Calculations on a gallium vacancy in wurtzite GaN (charge -1, spin 1, about Cs symmetry, nucleus: Ga with 4 N at 1.86 to 1.97 Å, 3.87 Å from the atom with the most spin) with PBEsol on HSE06 geometries yield a ⁶⁹Ga nuclear quadrupole coupling eQV_zz/h of -24.5 MHz and a local spin population from Voronoi analysis of -0.001 electrons.